{"formula": "Zn₃Cu₄Ni", "sg": "#12", "xc": "r2SCAN meta-GGA", "imaginary part of the dielectric constant due to interband transitions at 0.5 eV": 71, "imaginary part of the dielectric constant due to interband transitions at 0.75 eV": 39, "imaginary part of the dielectric constant due to interband transitions at 1 eV": 33, "imaginary part of the dielectric constant due to interband transitions at 1.25 eV": 32, "imaginary part of the dielectric constant due to interband transitions at 1.5 eV": 29, "imaginary part of the dielectric constant due to interband transitions at 2 eV": 17}
{"formula": "Y4Cu3Au", "sg": "Pmm2", "xc": "r2SCAN meta-GGA", "imaginary part of the dielectric constant due to interband transitions at 0.5 eV": 80, "imaginary part of the dielectric constant due to interband transitions at 0.75 eV": 51, "imaginary part of the dielectric constant due to interband transitions at 1 eV": 36, "imaginary part of the dielectric constant due to interband transitions at 1.25 eV": 30, "imaginary part of the dielectric constant due to interband transitions at 1.5 eV": 23, "imaginary part of the dielectric constant due to interband transitions at 2 eV": 11}
{"formula": "RhPd3Si2", "sg": "Pmc21", "xc": "r2SCAN meta-GGA", "imaginary part of the dielectric constant due to interband transitions at 3 eV": 15, "imaginary part of the dielectric constant due to interband transitions at 5 eV": 7.8}
{"formula": "Y2CuGa2Ge", "sg": "P-6m2", "xc": "r2SCAN meta-GGA", "imaginary part of the dielectric constant due to interband transitions at 3 eV": 10, "imaginary part of the dielectric constant due to interband transitions at 5 eV": 10}